Within ωB97X-D3(BJ), the gas-phase ligand exchange Ni(acac)2 + Al(CH3)3 → Ni(acac)(CH3) + Al(acac)(CH3)2 (acac: acetylacetonate) is found to have a new Ni–C bond length in the first product of 1.94 Å, a Mayer bond order of the new Ni-C bond in the first product of 1.05, a charge on Ni in the first product from Hirshfeld population analysis of 0.38 e, a r(Al–O) for the bond formed in the second product of 1.85 Å, an Al–O Mayer bond order in the second product (new bond) of 1.34 and a Hirshfeld partial charge q(Al) in the second product of 0.50 e.

A gain peak (mostly the symmetric C-H stretch of CH3 bonded to Si) in the infrared difference spectrum (after less before, reacting groups only, field normal to the surface, 20 cm-1 line width) of the step SiH3CH3(g) → SiH2CH3* + H* (at two bonded surface atoms (bare Ge and bare Ge)) on otherwise hydrogen-terminated Si(110) surface (in-plane cell area of 1.3 nm²) was studied in r2SCAN+rVV10 (remark: the product may have lower forms), where its ω<sub>harm</sub> equals 3015 cm^-1.

Within PBE0-D3(BJ)//ωB97X-D3(BJ), the gas-phase dissociation SbH2(NEt2) → SbH2 + NEt2 (remark: not checked against measurements) is found to have a bond dissociation energy (BDE) at 0 K of 1.88 eV.

gaseous P(iPr)3 (name: triisopropylphosphine) was studied in binary-encounter-Bethe (BEB) theory on Hartree-Fock orbitals with an ωB97M-V threshold (remark: this method missed its lab check), where its maximum total ionisation cross section by electron impact equals 27.8 Å².

An O atom (bonded to 1 In and 3 Zn at 1.97 to 2.19 Å) in amorphous oxide of In and Zn in the atomic ratio 1:2 (defect-free, melt-quenched sample 3) was studied in r2SCAN with semicore states (remark: such values missed their lab check; a learned potential made the glass), where its NQCC C_Q for ¹⁷O equals -2.19 MHz.

The Li<sub>i</sub>–Si<sub>As</sub> complex in gallium arsenide (most stable configuration of each charge state) was studied in hybrid DFT (HSE06), where its lowest eigenvalue of the elastic dipole tensor in charge state 0 (positive for lattice expansion) equals 2.6 eV, its second-largest principal component of the elastic dipole tensor for charge state 0 (positive if the defect expands the lattice) equals 2.6 eV and its largest principal value of the elastic dipole tensor in charge state 0 (positive for lattice expansion) equals 3.2 eV.

Within rev-vdW-DF2, the band of the antisymmetric C-H stretch of CH3 bonded to Si (4 modes per cell) at the reacting site after the step SiMe3Cl → SiMe3* + Cl* on clean TiN(100) (in-plane cell area of 1.2 nm²) (remark: the product may have lower forms) is found to have an average length of the stretching bonds of 1.104 Å.

HBr on clean tetragonal SrTiO<sub>3</sub>(001) with an outermost SrO layer (undissociated, 0.83 molecules/nm²) was studied in r2SCAN+rVV10 (remark: the real surface's reconstruction is left out; at best metastable, as a reacted form is lower in r2SCAN+rVV10), where its substrate deformation energy E<sub>def</sub>,sub equals 0.01 eV, its E<sub>def</sub>(adsorbate) equals 0.01 eV, its interaction energy of the deformed adsorbate and surface equals -0.45 eV, its nonlocal correlation contribution to the adsorption energy (dispersion) equals -0.13 eV, its change in zero-point energy upon adsorption equals 0.05 eV and its maximum harmonic frequency of the adsorbate equals 2407 cm^-1.

Within PBEsol + harmonic transition-state theory on rescaled RPBE geometries and vibrations, S migration by the interstitial mechanism in Co [P63/mmc] (ferromagnetic, in the fastest direction, within the (001) plane, under 1 bar each of H2S and H2, as if the solution stayed dilute and no compound formed) (remark: not checked against measurements) is found to have a common logarithm of the permeability coefficient in atoms per metre per second at 100 °C of -20.2, a common logarithm of the permeability coefficient in atoms per metre per second at 400 °C of -2.0 and a common logarithm of the permeability coefficient in atoms per metre per second at 800 °C of 6.5.

Si2H6 adsorbed on Ni/Si-terminated NiSi(111) precovered with 1.9 Me-amd per nm² (1.54 nm² cell, Me-amd: N,N'-dimethylacetamidinate) was studied in r2SCAN+rVV10//rev-vdW-DF2 (remark: the same calculation in rev-vdW-DF2 missed its lab check on clean surfaces; an adsorbed state may be short-lived; the search may have missed a lower arrangement of the layer; the clean surface's cell may differ in width; it binds differently on the clean surface), where its shift in adsorption energy vs. the clean surface (positive if weaker) equals 0.08 eV.

Within harmonic transition-state theory on RPBE//rev-vdW-DF2, Ni(CH<sub>2</sub>CHCH<sub>2</sub>)<sub>2</sub>(ad) → Ni(CH<sub>2</sub>CHCH<sub>2</sub>)(CH<sub>2</sub>CHCH)(ad) + H(ad) on Al/Ni-terminated NiAl(110) precovered with CH<sub>2</sub>CHCH<sub>2</sub> at 2.1 × 10¹⁴ cm⁻² (in-plane cell area 0.94 nm²) (remark: may be too fast, as any rise to the separated fragments isn't counted; the reactant is unbound in this method, so this means little) is found to have a log10 k<sub>fwd</sub> (s⁻¹) at 200 °C of 11.1, a log10 k<sub>fwd</sub> (s⁻¹) at 300 °C of 11.6 and a log10 k<sub>fwd</sub> (s⁻¹) at 400 °C of 12.0.

An O atom (of a hydroxyl; neighbours Ga at 1.88 Å (which has 4 O), In at 2.11 Å (4 O); H at 1.005 Å; 1.0 Å from the defect) at interstitial H (charge +1; as a hydroxyl; nearest metals Ga at 2.4 Å, Ga at 2.5 Å, In at 2.6 Å, Ga at 2.7 Å and In at 3.0 Å) in amorphous oxide with a metal composition of In:Ga:Zn = 1:2:1 was studied in r2SCAN with half a core hole (remark: such values missed their lab check; a learned potential made the glass), where its defect-induced shift of the same atom's O K-edge onset equals 1.98 eV and its E<sub>centroid</sub>(with defect) − E<sub>centroid</sub>(without defect) for the same atom's O K-edge absorption equals 1.73 eV.

m-Hf<sub>0.5</sub>Zr<sub>0.5</sub>O<sub>2</sub> (space group P21/c) with substitutional Al at 6.25% and Ti at 3.12% of cation sites plus charge-compensating vacancies at 1.56% of O sites (fully relaxed, single Zr<sub>15</sub>Hf<sub>14</sub>Al<sub>2</sub>TiO<sub>63</sub> SQS) was studied in DFT-LDA (remark: not checked against measurements), where its short lattice constant of the pseudocubic cell equals 5.055 Å, its intermediate pseudocubic lattice parameter equals 5.114 Å and its longest pseudocubic axis equals 5.231 Å.

the P_Si–H complex near the Si(001)/Si<sub>4</sub>O<sub>5</sub>N<sub>2</sub> interface (at a depth of 3.5 Å in the Si from interface 1) was studied in HISS (remark: one site in one model; a metastable level in HSE06; its depth differs with its charge; the same calculation in HSE06 missed its lab check), where its ε(+2/+1) − E<sub>VBM</sub>, Si equals 0.91 eV and its ε(+1/0) − E<sub>VBM</sub>, Si equals 0.17 eV.

the reaction Al(N(CH3)2)3* → Al(N(CH3)2)2* + N(CH3)2* on Al-terminated θ-CuAl2(001) precovered with 3.3 (Cp) per nm² (in-plane cell area 1.83 nm²) was studied in RPBE//rev-vdW-DF2 (remark: the surface itself rearranges; the layer rearranges into a higher form than its reference, and a lower one may exist; the search may have missed a lower arrangement of the layer; it binds differently on the clean surface), where its coverage-induced shift of the transition-state energy from its clean-surface value, both relative to the gas phase equals 3.40 eV.

An O atom (bonded to 2 Ga and 2 Zn; 3.95 Å from the defect) at an O vacancy with one H 2.9 Å away (charge -1; as H on metal; the missing O was bonded to 3 Ga; the metals nearest to the vacant site are Ga at 1.5 Å, Ga at 1.6 Å, Ga at 2.1 Å, Ga at 3.1 Å and Ga at 3.5 Å) in amorphous oxide of Ga and Zn in the atomic ratio 5:1 was studied in LAK on r2SCAN geometries (remark: such values missed their lab check; a learned potential made the glass; metals trap two of the electrons), where its NQCC C_Q for ¹⁷O equals -3.31 MHz.

Ca<sub>Sn</sub> in rutile tin dioxide (net spin moment: 2 μB for charge 0, 1 μB for charge -1) was studied in HISS (remark: this method missed its lab check), where its (0/-1) CTL above the VBM equals 1.56 eV and its (0/-1) CTL below the CBM equals 2.49 eV.

Within r2SCAN on HSE06 geometries, the Sc<sub>Hf</sub>–Mg<sub>Hf</sub> complex in polar orthorhombic hafnium oxide [Pca2<sub>1</sub>] (charge 0, spin 1/2, about C1 symmetry, nucleus: Hf with 7 O at 2.07 to 2.23 Å, 2.12 Å from the atom with the most spin) (remark: a lower, rearranged state exists; the electron may be partly the host's own; the isotropic part lacks core polarization) is found to have a ¹⁷⁷Hf isotropic hyperfine parameter a<sub>iso</sub> of -19.4 MHz and an axial part (A∥ − A<sub>iso</sub>)/2 of the ¹⁷⁷Hf hyperfine tensor of -0.65 MHz.

Within ωB97M-V/SMD//B3LYP-D4, the aqueous cleavage of the Si-As bond of SiH2(OH)-AsH2 (a cluster model of arsenic-doped silicon) by OH⁻ with N(CH3)4⁺ (3 more waters included explicitly, 1 mol dm⁻³ etchant with its components already associated, proceeds associatively) (remark: this method missed its lab check) is found to have an electronic energy of the post-reactive complex measured from the reactants at infinite separation of -136.6 kJ/mol.

polar orthorhombic (Pca21) HfO2 with Be on 3.12% of the cation sites and compensating vacancies on 1.56% of the O sites ((001) film at 0% biaxial strain, one quasi-random Hf31BeO63 cell, lowest unconstrained path found for polarization reversal in 32 formula units) was studied in DFT-LDA (remark: not checked against measurements), where its polarization reversal barrier equals 44.4 meV per formula unit.

Within DFT (r2SCAN), the V<sub>O</sub>–La<sub>Hf</sub> complex in HZO [Pc] (ordered phase of the alloy, minimum-energy defect configuration at each q) (remark: not checked against measurements) is found to have a defect relaxation volume in charge state -1 at E<sub>F</sub> = E<sub>VBM</sub> of 10.4 Å³, a relaxation volume ΔV<sub>rel</sub> of the -1 charge state, Fermi energy at the conduction band edge of 8.3 Å³, a rate of change of the formation energy with equibiaxial tensile strain in (001), charge -1, Fermi level at the top of the valence band of -177 meV/% and a first derivative of the defect formation energy with respect to tensile strain, [100] uniaxial stress, q = -1, Fermi level pinned at the top of the valence band of -31 meV/%.

Within r2SCAN on r2SCAN+rVV10 geometries, a free-standing (0001) film of 7 cation layers cut from wurtzite (P63mc) ZnO (2×2 cell, with 2 × (OH⁻ added on the positive face and H⁺ added on the negative face), doped with 1 In for Zn and 1 N for O per 36 Å² cell, dopants in the middle layers) (remark: not checked against measurements; sensitive to the arrangement of H; its sign can depend on which middle layer the dopants took) is found to have a Δ[E<sub>vac</sub>(+P face) − E<sub>vac</sub>(−P face)] on doping of -0.45 eV.

Within optB88-vdW//rev-vdW-DF2, WOCl4 adsorbed on Si-terminated tetragonal WSi2(112) precovered with 5.6 I per nm² (1.24 nm² cell) (remark: the same calculation in rev-vdW-DF2 missed its lab check on clean surfaces; the surface itself rearranges; the layer rearranges into a higher form than its reference, and a lower one may exist; an adsorbed state may be short-lived; the layer has a lower arrangement that the search missed; may include a further rebuilding of the surface; the clean surface was searched harder than the layer; it binds differently on the clean surface) is found to have a shift in adsorption energy vs. the clean surface (positive if weaker) of 1.55 eV.

MoOCl<sub>3</sub>* → MoOCl<sub>2</sub>* + Cl* on Mo(110) precovered with 8.0 Cl/nm² (in-plane cell area 1.12 nm²) was studied in RPBE//rev-vdW-DF2 (remark: the layer rearranges into a higher form than its reference, and a lower one may exist; the barrier may be too high, as the path starts above the reactants' lowest state; the reactant is unbound in this method, so this means little), where its forward activation barrier from the adsorbed reactant equals 0.59 eV.

Within hybrid DFT (HSE06), the Hf<sub>Y</sub>–Ge<sub>Y</sub> complex in cubic yttrium oxide (charge -1, spin 1/2, on the Y site with 6 O at a mean 2.28 Å and the Y site with 6 O at a mean 2.28 Å, about C1 symmetry, nucleus: Y with 6 O at 2.27 to 2.33 Å, 3.3 Å from the atom with the most spin) is found to have a net unpaired spin inside the atomic Voronoi polyhedron of 0.055 electrons, a l = 0 projected spin population in the atom's PAW sphere of 0.001 electrons, a net p-electron spin within the atom's projector augmented-wave sphere of 0.005 electrons, a d contribution to the site's PAW-sphere spin magnetisation of 0.037 electrons and a f-orbital spin population in the atom's PAW sphere of 0.003 electrons.

monoclinic P21/c HfO<sub>2</sub> co-doped with Y (12.5%) and W (6.25%) on the cation sublattice (fully relaxed, single Hf<sub>26</sub>Y<sub>4</sub>W<sub>2</sub>O<sub>64</sub> SQS) was studied in r2SCAN+rVV10 (remark: not checked against measurements), where its energy above the polar orthorhombic phase (Pca2_1) equals -35.4 meV per formula unit.

The bound F–vacancy pair, with the vacancy on the N site, in Ti<sub>2</sub>CN [I4<sub>1</sub>/amd] (fluorine with 6 Ti in its first coordination shell) was studied in DFT (r2SCAN) (remark: not checked against measurements; the lowest interstitial has a host atom off its site, which may take a high barrier to reach; in the undisturbed crystal it would dissolve less, bind to vacancies much more strongly and perhaps move faster), where its interstitial F–vacancy binding energy without zero-point correction (positive = attractive) equals 5.13 eV and its E<sub>b</sub> of interstitial F to the vacancy (with ZPE, E<sub>b</sub> > 0 for attraction) equals 5.14 eV.

the reaction Ti(N(CH3)2)2Cl2* → Ti(N(CH3)2)Cl2* + N(CH3)2* on Si-terminated C54-TiSi2(111) precovered with 7.3 CH3 per nm² (in-plane cell area 1.36 nm²) was studied in harmonic transition-state theory on r2SCAN+rVV10//rev-vdW-DF2 (remark: the same calculation in rev-vdW-DF2 missed its lab check on clean surfaces' barriers; the layer has a lower arrangement that the search missed; the surface itself rearranges; counts from the reactant's rearranged layer; the top may be too high, as its layer is in a higher form than the reactant's; may include a further rebuilding of the surface; a lower path, on which other bonds change too, may exist; may be too fast, as any rise to the separated fragments isn't counted), where its log₁₀ of the reaction probability per gas-surface collision at 300 °C, without blocking by the layer equals -34.5.

The Sr<sub>Zr</sub>–F<sub>O</sub> complex in monoclinic zirconia (charge 0, spin 1/2, on the O site with 3 Zr at a mean 2.09 Å, about C1 symmetry, nucleus: Zr with 7 O at 1.99 to 2.37 Å, 2.12 Å from the atom with the most spin) was studied in r2SCAN on HSE06 geometries (remark: this charge is never the stable one; the isotropic part lacks core polarization; in a test radical the isotropic part was over 25% off the all-electron value), where its axial hyperfine parameter b of ⁹¹Zr (defined by A∥ = a + 2b) equals -1.22 MHz.

An In atom (bonded to 6 O; 2.17 Å from the defect) at an O vacancy (charge +2; the missing O was bonded to 2 In and 2 Ga; nearest metals In at 1.8 Å, Ga at 2.1 Å, In at 2.2 Å, Ga at 2.6 Å and Ga at 3.4 Å) in amorphous oxide of In and Ga in the atomic ratio 2:1 was studied in LAK on r2SCAN geometries (remark: such values missed their lab check, which had only other elements; a learned potential made the glass; includes a lasting rearrangement of the glass), where its ¹¹⁵In quadrupole coupling C_Q (eQV_zz/h) equals 280 MHz.

The ligand transfer F* + Htfac → tfac* + HF (tfac = trifluoroacetylacetonate), which hands tfac to a top Si atom (originally bonded to 3 O and 1 F) on α-cristobalite SiO<sub>2</sub>(101) with an F coverage of 4.9 nm⁻² (surface area of 1.63 nm² per cell) was studied in HSE06-D3(BJ)//r2SCAN+rVV10 (remark: r2SCAN+rVV10 missed its lab check on barriers), where its intrinsic activation energy (relative to the adsorbed reactant) equals 1.35 eV, its ΔE<sub>TS</sub> (relative to the separated reactants) equals 0.84 eV and its E<sub>TS</sub> − E<sub>products</sub>(ads) equals 0.07 eV.

Re hopping between interstitial positions in palladium silicide [P-62m] was studied in RPBE on r2SCAN geometries (remark: not checked against measurements), where its true interstitial energy above the ground-state configuration on a host lattice site equals 0.08 eV.